Simulation summary

1. a-GeTeS (atomic ratio Ge:Te:S = 21:35:44): r2SCAN+rVV10 (remark: a learned potential made the glass; the alloy has partly unmixed) mean Born charge (Ge) 2.75 e, mean Born charge (S) -1.50 e, mean Born charge (Te) 0.22 e
2. amorphous Sn49In34Mg17 oxide: r2SCAN+rVV10 (remark: a learned potential made the glass) mean Born charge (In) 3.29 e, mean Born charge (Mg) 2.13 e, mean Born charge (O) -2.06 e, mean Born charge (Sn) 3.96 e
3. a-Si–B–Ca–O–N (26.3 at.% Si, 8.7 at.% B, 2.6 at.% Ca, 50.5 at.% O and 11.9 at.% N): r2SCAN+rVV10 (remark: a learned potential made the glass; the cells have voids) mean Born charge (B) 2.12 e, mean Born charge (Ca) 2.39 e, mean Born charge (N) -2.00 e, mean Born charge (O) -1.69 e, mean Born charge (Si) 3.20 e
4. amorphous Si89B11 oxynitride with 10% N: r2SCAN+rVV10 (remark: a learned potential made the glass; the cells have voids) mean Born charge (B) 2.21 e, mean Born charge (N) -1.92 e, mean Born charge (O) -1.66 e, mean Born charge (Si) 3.21 e
5. a-Hf–Ba–Ti–O (24.8 at.% Hf, 6.4 at.% Ba, 4.3 at.% Ti and 64.5 at.% O): r2SCAN+rVV10 (remark: a learned potential made the glass) mean Born charge (Ba) 2.84 e, mean Born charge (Hf) 4.84 e, mean Born charge (O) -2.43 e, mean Born charge (Ti) 4.35 e
6. a-Ta–Al–Nb–Hf–O (16.8 at.% Ta, 5.5 at.% Al, 4.9 at.% Nb, 3.4 at.% Hf and 69.4 at.% O): r2SCAN+rVV10 (remark: a learned potential made the glass) mean Born charge (Al) 3.30 e, mean Born charge (Hf) 5.30 e, mean Born charge (Nb) 5.83 e, mean Born charge (O) -2.33 e, mean Born charge (Ta) 5.83 e
7. a-Hf–Sc–Zr–Al–O (12.9 at.% Hf, 9.3 at.% Sc, 8.2 at.% Zr, 5.4 at.% Al and 64.2 at.% O): r2SCAN+rVV10 (remark: a learned potential made the glass) mean Born charge (Al) 3.00 e, mean Born charge (Hf) 4.94 e, mean Born charge (O) -2.45 e, mean Born charge (Sc) 3.81 e, mean Born charge (Zr) 5.04 e
8. a-BN (atomic ratio B:N = 74:26, ρ = 3.061 g/cm³): r2SCAN+rVV10 (remark: a learned potential made the glass; the glass is under strong stress) mean Born charge (B) 0.84 e, mean Born charge (N) -2.39 e
9. a-Si–Ca–O (27.3 at.% Si, 9.1 at.% Ca and 63.6 at.% O): r2SCAN+rVV10 (remark: a learned potential made the glass) mean Born charge (Ca) 2.34 e, mean Born charge (O) -1.68 e, mean Born charge (Si) 3.15 e
10. a-Zr–Al–O (22.4 at.% Zr, 13.1 at.% Al and 64.5 at.% O): r2SCAN+rVV10 (remark: a learned potential made the glass) mean Born charge (Al) 2.99 e, mean Born charge (O) -2.34 e, mean Born charge (Zr) 4.97 e
11. a-Hf–Al–Zr–O–N (26.5 at.% Hf, 8.3 at.% Al, 3 at.% Zr, 43.5 at.% O and 18.7 at.% N): r2SCAN+rVV10 (remark: a learned potential made the glass) mean Born charge (Al) 2.99 e, mean Born charge (Hf) 4.81 e, mean Born charge (N) -3.11 e, mean Born charge (O) -2.52 e, mean Born charge (Zr) 5.08 e
12. a-Si–Nb–La–O (21.9 at.% Si, 8.7 at.% Nb, 1.6 at.% La and 67.8 at.% O): r2SCAN+rVV10 (remark: a learned potential made the glass; the cells have voids) mean Born charge (La) 3.98 e, mean Born charge (Nb) 4.85 e, mean Born charge (O) -1.83 e, mean Born charge (Si) 3.46 e
13. amorphous As34Ge15Se51: r2SCAN+rVV10 (remark: a learned potential made the glass) mean Born charge (As) 0.89 e, mean Born charge (Ge) 2.35 e, mean Born charge (Se) -1.29 e
14. a-Sn–Al–In–O (17.9 at.% Sn, 14.6 at.% Al, 4 at.% In and 63.6 at.% O): r2SCAN+rVV10 (remark: a learned potential made the glass) mean Born charge (Al) 2.91 e, mean Born charge (In) 3.34 e, mean Born charge (O) -2.01 e, mean Born charge (Sn) 4.05 e
15. a-Sn–Zn–Al–O (22.8 at.% Sn, 12.5 at.% Zn, 2.7 at.% Al and 62 at.% O): r2SCAN+rVV10 (remark: a learned potential made the glass) mean Born charge (Al) 2.99 e, mean Born charge (O) -2.06 e, mean Born charge (Sn) 4.04 e, mean Born charge (Zn) 2.21 e
16. amorphous B45N40H15 at 2.411 g/cm³: r2SCAN+rVV10 (remark: a learned potential made the glass) mean Born charge (B) 1.82 e, mean Born charge (H) 0.01 e, mean Born charge (N) -2.09 e
17. a-Sn–Zn–Ga–O (27.7 at.% Sn, 5.3 at.% Zn, 2.5 at.% Ga and 64.5 at.% O): r2SCAN+rVV10 (remark: a learned potential made the glass) mean Born charge (Ga) 3.08 e, mean Born charge (O) -2.07 e, mean Born charge (Sn) 4.10 e, mean Born charge (Zn) 2.25 e
18. a-Ta–Ga–Nb–O (16.5 at.% Ta, 11.1 at.% Ga, 4.1 at.% Nb and 68.3 at.% O): r2SCAN+rVV10 (remark: a learned potential made the glass) mean Born charge (Ga) 3.32 e, mean Born charge (Nb) 5.80 e, mean Born charge (O) -2.29 e, mean Born charge (Ta) 5.77 e
19. amorphous Si65H19N16 at 2.004 g/cm³: r2SCAN+rVV10 (remark: a learned potential made the glass) mean Born charge (H) -0.45 e, mean Born charge (N) -2.98 e, mean Born charge (Si) 0.87 e
20. a-Si–Ba–B–O–N (24.8 at.% Si, 11.8 at.% Ba, 7 at.% B, 25.4 at.% O and 31 at.% N): r2SCAN+rVV10 (remark: a learned potential made the glass) mean Born charge (B) 1.77 e, mean Born charge (Ba) 2.67 e, mean Born charge (N) -2.25 e, mean Born charge (O) -1.95 e, mean Born charge (Si) 3.08 e
21. amorphous As40Ge25Se35: r2SCAN+rVV10 (remark: a learned potential made the glass) mean Born charge (As) 0.05 e, mean Born charge (Ge) 1.97 e, mean Born charge (Se) -1.58 e
22. a-GeSbSe (atomic ratio Ge:Sb:Se = 35:8:57): r2SCAN+rVV10 (remark: a learned potential made the glass) mean Born charge (Ge) 2.28 e, mean Born charge (Sb) 2.82 e, mean Born charge (Se) -1.80 e
23. amorphous Ga52Ge28W20 oxide: r2SCAN+rVV10 (remark: a learned potential made the glass; the cells have voids) mean Born charge (Ga) 3.04 e, mean Born charge (Ge) 3.40 e, mean Born charge (O) -1.77 e, mean Born charge (W) 4.58 e
24. a-Si–B–P–O (18.5 at.% Si, 10.6 at.% B, 5.1 at.% P and 65.8 at.% O): r2SCAN+rVV10 (remark: a learned potential made the glass) mean Born charge (B) 2.29 e, mean Born charge (O) -1.55 e, mean Born charge (P) 3.38 e, mean Born charge (Si) 3.27 e
25. a-Hf–Y–Al–O (16.2 at.% Hf, 11.4 at.% Y, 9.2 at.% Al and 63.2 at.% O): r2SCAN+rVV10 (remark: a learned potential made the glass) mean Born charge (Al) 2.89 e, mean Born charge (Hf) 4.71 e, mean Born charge (O) -2.31 e, mean Born charge (Y) 3.82 e
26. a-Ca–Si–Al–O–N (17.6 at.% Ca, 16.7 at.% Si, 9.7 at.% Al, 37.6 at.% O and 18.5 at.% N): r2SCAN+rVV10 (remark: a learned potential made the glass) mean Born charge (Al) 2.58 e, mean Born charge (Ca) 2.37 e, mean Born charge (N) -2.25 e, mean Born charge (O) -1.95 e, mean Born charge (Si) 2.92 e
27. a-Sn–In–Ga–O (17.2 at.% Sn, 14.6 at.% In, 4.8 at.% Ga and 63.4 at.% O): r2SCAN+rVV10 (remark: a learned potential made the glass) mean Born charge (Ga) 3.05 e, mean Born charge (In) 3.36 e, mean Born charge (O) -2.10 e, mean Born charge (Sn) 4.03 e
28. a-Si–La–Sr–O (25.3 at.% Si, 6.8 at.% La, 3.6 at.% Sr and 64.3 at.% O): r2SCAN+rVV10 (remark: a learned potential made the glass) mean Born charge (La) 3.84 e, mean Born charge (O) -1.81 e, mean Born charge (Si) 3.23 e, mean Born charge (Sr) 2.46 e
29. a-Hf–Ti–Si–O (19.7 at.% Hf, 10.3 at.% Ti, 3.3 at.% Si and 66.7 at.% O): r2SCAN+rVV10 (remark: a learned potential made the glass) mean Born charge (Hf) 5.11 e, mean Born charge (O) -2.43 e, mean Born charge (Si) 3.71 e, mean Born charge (Ti) 4.78 e
30. a-BCN:H (48 at.% B, 8 at.% C, 39 at.% N and 5 at.% H, ρ = 3.013 g/cm³): r2SCAN+rVV10 (remark: a learned potential made the glass; the glass is under strong stress) mean Born charge (B) 1.89 e, mean Born charge (C) -0.92 e, mean Born charge (H) 0.11 e, mean Born charge (N) -2.13 e
31. a-Zr–Ta–Nb–O (19.1 at.% Zr, 10.3 at.% Ta, 1.9 at.% Nb and 68.7 at.% O): r2SCAN+rVV10 (remark: a learned potential made the glass) mean Born charge (Nb) 5.67 e, mean Born charge (O) -2.54 e, mean Born charge (Ta) 6.02 e, mean Born charge (Zr) 5.33 e
32. amorphous In42Sn40W18 oxide: r2SCAN+rVV10 (remark: a learned potential made the glass) mean Born charge (In) 3.46 e, mean Born charge (O) -2.10 e, mean Born charge (Sn) 4.14 e, mean Born charge (W) 5.69 e